Calculated properties

Within r²SCAN+U, AuNi₂O₆Te (P1, #1) is found to have an enthalpy of formation of -0.9 eV/atom.